With hybrid DFT (HSE06), we obtain for Ba₂TeBr₂ (P3̄m1, no. 164) a theoretical least direct gap of 3.87 eV, a theoretical band gap with spin-orbit coupling of 3.43 eV and a theoretical least direct gap with spin-orbit coupling of 3.69 eV. With hybrid DFT (HSE06), we obtain for Ra₂LuNpO₆ (Fm3̄m, no. 225) a theoretical least direct gap of 3.06 eV. Calculations on NiSbAsO6 (P-31c) with hybrid DFT (HSE06) yield a theoretical least direct gap of 4.36 eV and a theoretical band gap with spin-orbit coupling of 3.99 eV. With DFT (r2SCAN), we obtain for RbLuP₂O₇ (P2₁/c, no. 14) a theoretical least direct gap of 5.85 eV. With r²SCAN+U, we obtain for SrMn₃(BO₃)₄ (C2, no. 5) a theoretical least direct gap of 0.43 eV. With hybrid DFT (HSE06), we obtain for Rb2Pu3IrO12 (C2) a theoretical least direct gap of 0.87 eV. With DFT (r2SCAN), we obtain for skutterudite Co₂Ge₃Te₃ (R3̄, no. 148) a theoretical least direct gap of 0.74 eV and a theoretical band gap with spin-orbit coupling of 0.69 eV. When it is measured, the band gap is 0.77 eV (n-type). Calculations on NaTl₃Mo₂O₈ (P3̄m1, no. 164) with hybrid DFT (HSE06) yield a theoretical least direct gap of 4.59 eV, a theoretical band gap with spin-orbit coupling of 4.22 eV and a theoretical least direct gap with spin-orbit coupling of 4.39 eV. Calculations on tetragonal Ru₂Si₃ with hybrid DFT (HSE06) yield a theoretical least direct gap of 0.87 eV and a theoretical band gap with spin-orbit coupling of 0.87 eV. As measured, it has a band gap of 0.44 eV (tetragonal (high-temperature), high-temperature phase, from resistivity, resistivity vs temperature) and a band gap of 0.44 eV (high-temperature, thermal gap). Calculations on K₂NiRhF₆ (I4/mmm, no. 139) with hybrid DFT (HSE06) yield a theoretical least direct gap of 2.98 eV. With DFT (r2SCAN), we obtain for SrReO₃ (C2/m, no. 12) a theoretical least direct gap of 0.91 eV and a theoretical band gap with spin-orbit coupling of 0.88 eV. Calculations on Gd₆RhCl₁₀ (P1̄, no. 2) with r²SCAN+rVV10 yield a theoretical least direct gap of 0.28 eV.